Computed values

| Compound | Symmetry | measured | Functional | Shear modulus [GPa] | Elastic modulus [GPa] | Negative ratio of transverse to axial strain | Density [g cm⁻³] | Bulk modulus −V(∂P/∂V) [GPa] | A^U |
|---|---|---|---|---|---|---|---|---|---|
| tetragonal Ca-Mg-Ag-Sn compound Ca2MgAg3Sn4 | P-4m2 | - | r2SCAN | 19.4 | 52.4 | 0.35 | 6.10 | 57.4 | 2.0 |
| monoclinic Ba-Mg-Al compound BaMg9Al3 | C2/m | - | r2SCAN | 30.7 | 74.3 | 0.21 | 2.42 | 42.6 | 0.15 |
| tetragonal Sc-In-Ga compound Sc3In2Ga | P4/mmm | - | r2SCAN | 40.3 | 102 | 0.27 | 5.71 | 74.9 | 1.2 |
| YSi | Pnma | YSi (Cmcm): density 4.515 g/cm³ (X-ray) | r2SCAN | 71.1 | 170 | 0.20 | 4.47 | 93.4 | 0.18 |
| layered perovskite Li2SrTa2O7 | I4/mmm | - | r2SCAN | 86.3 | 209 | 0.21 | 6.75 | 96.3 | 1.5 |
| tetragonal La2Ni4AlSi3 (lanthanum nickel aluminum silicide) | P-4m2 | - | r2SCAN | 53.6 | 141 | 0.31 | 6.33 | 125 | 0.75 |
| monoclinic Sc-W-Mn compound Sc2WMn3 | C2/m | - | r2SCAN | 50.7 | 125 | 0.24 | 7.24 | 79.1 | 0.19 |
| monoclinic Zr3Fe2Si4 (zirconium iron silicide) | C2/m | - | r2SCAN | 94.6 | 234 | 0.23 | 5.89 | 146 | 0.25 |
| cubic N1 Se1 Sn2 Sr6 | Fm-3m | - | r2SCAN+rVV10 | 24.4 | 60.7 | 0.25 | 4.34 | 39.7 | 0.27 |
| monoclinic ZnSb2 (zinc antimonide) | P21/c | - | r2SCAN+rVV10 | 24.3 | 62.1 | 0.28 | 5.61 | 46.8 | 0.43 |
| orthorhombic Zr-Ti-Mn compound ZrTiMn | Imma | - | r2SCAN | 46.7 | 119 | 0.27 | 5.89 | 85.6 | 0.08 |
| rhombohedral Sr-Sc-Zn compound SrScZn17 | R3m | - | r2SCAN | 52.0 | 130 | 0.25 | 6.95 | 85.9 | 0.06 |
| K6Pb2O5 | P-1 | - | r2SCAN | 14.4 | 36.4 | 0.26 | 4.09 | 25.1 | 0.22 |
| PdAs2 | C2/c | PdAs2 (pyrite, Pa-3): density 7.94 g/cm³ (298 K) | r2SCAN | 46.3 | 118 | 0.28 | 7.12 | 71.8 | 3.2 |
| AgAu4ZnAl2 | R-3m | - | r2SCAN | 19.7 | 56.5 | 0.43 | 13 | 134 | 9.2 |
| PdAsSe4 | P2/m | - | r2SCAN+rVV10 | 21.6 | 55.2 | 0.28 | 6.24 | 34.8 | 2.7 |
| rhombohedral In2 Mn1 S2 Se2 | R3m | - | r2SCAN+rVV10 | 14.3 | 39.3 | 0.37 | 4.90 | 48.7 | 0.97 |
| orthorhombic Ti2Ge3 (titanium germanide) | Cmce | - | r2SCAN | 59.7 | 153 | 0.28 | 6.21 | 116 | 0.28 |
| K2AgAs | Cmcm | - | r2SCAN+rVV10 | 13.0 | 33.3 | 0.28 | 3.74 | 25.0 | 1.3 |
| tetragonal Fe-Cu compound Fe8Cu | I4/mmm | - | r2SCAN | 50.9 | 139 | 0.37 | 8.00 | 171 | 5.8 |
| tetragonal La1 N1 Ru2 Si2 | I4/mmm | - | r2SCAN | 68.3 | 182 | 0.33 | 7.10 | 182 | 0.15 |
| orthorhombic Pd-Ag-Au compound Pd5AgAu6 | Cmmm | - | r2SCAN | 39.8 | 110 | 0.39 | 15.4 | 162 | 1.3 |
| C13H22N2O | P-1 | - | r2SCAN+rVV10 | 7.2 | 18.0 | 0.25 | 1.28 | 11.4 | 1.4 |
| orthorhombic CaCl2 (calcium dichloride) | Pbca | CaCl2 (hydrophilite, Pnnm): density 2.15 g/cm³ | r2SCAN | 17.9 | 46.1 | 0.29 | 2.45 | 35.9 | 0.22 |